First-principles data

trigonal CsF6SnTl (No. 156)
functional: DFT-PBE
remark: doubtful: the cell and its end members may not have kept one structure
ΔH_mix relative to Tl2SnF6 (P-3m1) and Cs2SnF6 (P-3m1): -2.095 meV atom⁻¹